DFT results

* Ru₂CuAl₃ (#65): HISS calculated band-gap energy 0.00 eV
* NbNi₈ (#139): MACE-MPA-0 (machine-learned potential) frequency of the lowest Γ-point optical mode (negative values denote imaginary frequencies) 141.1 cm^-1
* HfSn2O6 (P-31m): HSE06 hybrid DFT calculated Eg (direct) 4.781 eV
* Ti₆Cu₂RuZn₃ (#65): AM05 (remark: doubtful: it includes the strain energy of another functional's geometry) E_form -0.23 eV per atom
* LiNbTe₂ (#194): DFT (PBEsol) mean atomic volume 22.0 Å^3/atom
* SrCu₂O₂ (#141): r2SCAN meta-GGA mean atomic volume 14.6 Å^3/atom
* TiVRu2 (P4/mmm): AM05 (remark: doubtful: it includes the strain energy of another functional's geometry) enthalpy of mixing ΔH_mix from the Pm3̄m end members VRu and TiRu 7.771 meV per atom
* WC-type VN: DFT (PBEsol) D(E) averaged from about 0.4 eV below to about 0.4 eV above EF 0.237 states/eV per atom, Hill shear modulus 280.4 GPa, aggregate Young's modulus Y (VRH) 668.9 GPa, elastic modulus C11 669.9 GPa, elastic modulus C12 205.6 GPa, elastic modulus C13 145.5 GPa; vs observed: VN (Fm-3m): shear modulus = 159 GPa (isotropic average); VN (cubic, Fm-3m): Young's modulus = 380 GPa (298 K)